Calculated properties

| Formula | Symmetry | System | Method | Remark | Result | lab value |
|---|---|---|---|---|---|---|
| triclinic Cd6S2Te3Se | #1 | - | SevenNet-l3i5+D3(BJ) (machine-learned potential) | - | wavenumber of the lowest-lying optical phonon at the Brillouin zone centre (negative if imaginary) 25.75 cm^-1 | - |
| monoclinic SnSiGe5C | #8 | - | BEEF-vdW | - | enthalpy of formation 0.31 eV/atom | - |
| K2ZnPbO4 | P2/m | - | PBEsol | - | volume per atom 14.1 Å³ per atom | - |
| hexagonal TaMoC2 | #174 | - | SCAN | - | enthalpy of formation 0.01 eV/atom | - |
| cubic Ba2AlBiO6 | #225 | - | PBEsol | - | bulk modulus K 141 GPa | - |
| Sr4Au6GaSi | Fmm2 | - | SCAN+rVV10 | - | volume per atom 24.2 Å³ per atom | - |
| monoclinic K2ThI2Br4 | #12 | - | LDA (VWN) | doubtful: it includes the strain energy of another functional's geometry | alloy formation enthalpy from the P-31m parent compounds K2ThI6 and K2ThBr6 0.122 meV per atom | - |
| chalcopyrite ZnGeP2 | I-42d | - | HSE06 | - | calculated direct band gap 2.071 eV | smallest direct gap = 2.34 eV (chalcopyrite, 298 K, at Gamma) |
| Nb2WO8 | Cm | - | r²SCAN | - | electron effective mass 0.89 m₀ | - |
| cubic TaRhPtCu | #216 | - | PBEsol | without LO-TO splitting | highest-frequency Γ mode without LO–TO splitting 193 cm^-1 | - |
| BaSeBr | Immm | - | SevenNet-0 (machine-learned potential) | - | wavenumber of the lowest-lying optical phonon at the Brillouin zone centre (negative if imaginary) 37.94 cm^-1 | - |
| chalcopyrite cadmium tin arsenide | - | +0.8% (110) biaxial strain | HSE06 | - | calculated direct band gap 0.254 eV; strain-induced change in total energy 1.067 meV per atom; mean in-plane stress (negative in compression) 0.869 GPa | unstrained CdSnAs2 (chalcopyrite, I-42d): band gap = 0.26 eV |